Calculated properties

Within HSE06, Mn2SiO4 (Pnma) is found to have a net moment of 0.0 μB per atom. CdCo3N (Pm-3m) was studied in r2SCAN, where its net moment equals 0.8 μB per atom. Within r2SCAN, As3CrLi2Mn3 (C2/c) is found to have a net moment of 0.0 μB per atom. Within r2SCAN, IrO2Rb3 (P42/mnm) (remark: the magnetic order is undecided) is found to have a net moment of 0.3 μB per atom. Within r2SCAN+rVV10, zirconium dibromide (R3m) is found to have a net moment of 0.0 μB per atom. F2ORu (C2/c) was studied in r2SCAN, where its net moment equals 0.0 μB per atom. Within r2SCAN, Tl2SrO4 (Fd-3m) is found to have a net moment of 0.0 μB per atom. In2Nb3S6 (R32) was studied in r2SCAN+rVV10, where its net moment equals 0.0 μB per atom. rutile nickel fluoride was studied in PBE, where its net moment equals 0.0 μB per atom. B4La2Rh5 (Fmmm) was studied in PBE, where its net moment equals 0.0 μB per atom. OsBe2 (Pnma) was studied in r2SCAN, where its net moment equals 0.0 μB per atom. Within r2SCAN, LiO4TiY (P4/nmm) is found to have a net moment of 0.0 μB per atom. GdHg3In4 (I4/mmm) was studied in r2SCAN, where its net moment equals 0.0 μB per atom. HfMnO3 (R3c) was studied in r2SCAN, where its net moment equals 0.0 μB per atom. Within r2SCAN, CoO6OsSr2 (P-1) is found to have a net moment of 0.0 μB per atom. La5B2N6 (C2/m) was studied in r2SCAN, where its net moment equals 0.0 μB per atom. B4HfV (P6/mmm) was studied in r2SCAN, where its net moment equals 0.0 μB per atom. CsPrMo2O8 (Pccm) was studied in HSE06 (remark: 4f moments left out), where its net moment equals 0.0 μB per atom. Within r2SCAN, O4ReTi (Cmmm) is found to have a net moment of 0.0 μB per atom. Within HSE06, Fe2Ge2O7 (C2/m) is found to have a net moment of 0.0 μB per atom. As measured, AlCu2Mn (Fm-3m) has a saturation moment per atom of 1.02 μB (printed as average moment per Mn atom). L21 AlCu2Mn was studied in PBEsol, where its net moment equals 0.9 μB per atom. MnSb2Se4 (C2/m) was studied in r2SCAN, where its net moment equals 0.0 μB per atom. NiSi2Y2 (Cmcm) was studied in r2SCAN, where its net moment equals 0.0 μB per atom. BaCr2Te4 (P21/m) was studied in r2SCAN (remark: the magnetic order is undecided), where its net moment equals 0.9 μB per atom. Within r2SCAN+rVV10, HMnO4Sn (Cc) is found to have a net moment of 0.0 μB per atom. Within PBE, CaNi2Rh3 (P6/mmm) is found to have a net moment of 0.0 μB per atom. Within r2SCAN, AsB2MoTi4 (I4/mcm) is found to have a net moment of 0.0 μB per atom. P4Pb3Rb4S15 (P1) was studied in PBEsol, where its net moment equals 0.0 μB per atom. Within r2SCAN+U, Ba4Mn3MoO12 (R3m) (remark: the magnetic order is undecided) is found to have a net moment of 0.2 μB per atom. YCu2Br6 (C2/m) was studied in r2SCAN+rVV10 (remark: the magnetic order is undecided), where its net moment equals 0.1 μB per atom. Within r2SCAN, Rh7Sc8 (Pm-3m) is found to have a net moment of 0.0 μB per atom. K2N2Si (Ibam) was studied in r2SCAN+rVV10, where its net moment equals 0.0 μB per atom.